Hf3Pd2In3 [P-62m], (10-10) surface plane, 19.3 Å thin film
functional: AM05
N(E) within ~0.2 eV of E_F: 0.709 states/eV per atom